First-principles data

Compound & Symmetry & Case & Method & Cubic anharmonicity of the forces at classical thermal amplitudes as a percentage of the harmonic term & Γ$_{4ph}$ as a percentage of Γ$_{total}$ for heat-carrying phonons & Percentage of lattice thermal conductivity from wave-like tunnelling \\
\hline
lanthanum hafnium niobium oxide LaHfNbO$_6$ & P-31c, #163 & T/K = 300 & r2SCAN & 15 & 6 & 12 \\